DFT results

When a film of hexagonal PtSb(10-11) on monoclinic Ba3P14(010) is calculated with r²SCAN+rVV10 (remark: this method failed a lab check: work of separation), the interfacial work of separation is 1.15 J m-2. We ran r²SCAN on the GaN(10-10)/ScGe interface and found that its γ_int is 0.90 J m-2. We ran r²SCAN+rVV10 on a film of orthorhombic AlGaN2(010) [wurtzite (10-10)] on tetragonal LaCuOSe(101) and found that its interfacial work of separation is 1.02 J m-2, its shortest distance across the interface is 1.86 Å and its interfacial dipole is 1.73 eV. When the tetragonal BaWO4(001)/orthorhombic LaInO3(100) heterojunction is calculated with r²SCAN+rVV10 with HSE06 band edges, the Ev(BaWO4) - Ev(LaInO3) is -1.47 eV and the Ec(BaWO4) - Ec(LaInO3) is 0.39 eV. We ran r²SCAN+rVV10 on a film of NaCl-type TbAs(100) on rhombohedral AlF3(11-20) (remark: this method failed a lab check: work of separation) and found that its interfacial work of separation is 0.86 J m-2. When trigonal PtSe2(0001) on a tetragonal Na3PaF8(112) substrate is calculated with r²SCAN+rVV10 with HSE06 band edges (remark: this method failed a lab check: a barrier's change between two metals on one substrate), the barrier height ΦBn is 0.61 eV and the barrier height ΦBp is 5.70 eV. When a film of CaF2 on Si(111) is calculated with r²SCAN+rVV10 (remark: not checked against measurements), the out-of-plane static εr of the film is 6.85. We ran r²SCAN with HSE06 band edges on Sc2Pt on Ge(001) (remark: this method failed its lab check) and found that its barrier height ΦBn is 0.25 eV and its barrier height ΦBp is 0.40 eV.